Calculated properties

WFeSi (F-43m) (temperature: 300) was studied in DFT-r2SCAN, where its four-phonon scattering fraction for heat-carrying modes at 300 K from the Boltzmann transport equation with r2SCAN equals 1 % and its Λ at κ_cum/κL = 0.5 (r2SCAN phonon BTE, 300 K) equals 146.6 nm.
SnBr2 (Pnma) was studied in rev-vdW-DF2, where its density equals 5.04 g/cc. In the lab, SnBr2 (Pnma) shows a density of 4.92 g/cm³.
Within DFT-r2SCAN, CaZnAsH (R-3m) is found to have a calculated energy gap of 1.12 eV.
Within r²SCAN+rVV10, Li3LuF6 (C2) is found to have a frequency of the lowest Γ-point optical mode of 60 cm-1 and a highest Γ-point phonon frequency including LO–TO splitting of 639 cm-1.